Simulation summary

Calculations on Bi4AsO4Br (#12) (at 0.5 GPa) with DFT (PBE) yield an a-axis length of 12.89 Å, a b-axis length of 3.922 Å, a c-axis length of 8.104 Å, a crystallographic density Dx of 8.830 g/cm^3, a ⟨dNN⟩ of 2.443 Å and a minimum first-shell distance around Bi of 2.228 Å.
With SevenNet-0 (machine-learned potential), we obtain for Cd2Be2ZnTe5 (#160) (remark: without LO-TO splitting) a highest phonon wavenumber at q = 0 (without LO–TO splitting) of 429 cm^-1.
Calculations on VSnS4 (#156) (+1% biaxial strain in the (0001) plane, other dimensions held) with DFT-LDA yield a maximum local spin moment of 1.014 Bohr magnetons.
With HSE06@PBE, we obtain for elpasolite K2NaAlF6 a theoretical min. direct gap of 9.085 eV.
Calculations on BaSrHf2O6 (#123) with DFT (PBEsol) yield a cell volume per atom of 14.1 Å3/atom.
With DFT (PBE), we obtain for Co3PtSi8 (#65) (at 4 GPa) an a-axis length of 7.635 Å, a b-axis length of 11.01 Å, a c-axis length of 3.796 Å, a crystallographic density Dx of 6.208 g/cm^3 and a ⟨dNN⟩ of 2.307 Å.
Calculations on BaSrTi2O6 (P4/mmm) (-1.5% uniaxial strain along [001]) with DFT (PBEsol) yield a strain energy of 2.627 meV atom⁻¹ and a tension-positive uniaxial stress of -4.469 GPa.
With DFT-LDA, we obtain for LaYAl2O6 (#155) (+3.6% uniaxial strain along [11-20]) (remark: doubtful: the cells may differ in a second way, such as a distortion that only some of them made, so their differences needn't come from the stated change) a theoretical band gap of 4.21 eV.
Calculations on 2H-AgAlO2 with DFT (PBEsol) yield an electron effective mass of 0.50 m_e.
Calculations on B2 PdLi (+2% biaxial strain in the (001) plane, other dimensions held) with PET-OMAD-S (machine-learned potential) yield a softest optical mode frequency at q = 0 (negative if unstable) of 363.9 cm^-1.
With DFT (PBE), we obtain for WRuIr2O8 (#65) (+1% biaxial strain in the (010) plane) a maximum first-shell Ir–neighbour separation r_max of 2.047 Å and an out-of-plane strain ε⊥ for the (010) orientation of -0.499 %.
Calculations on Li2NiH4 (#139) with DFT (PBEsol) yield a ΘD (elastic) of 448.6 K.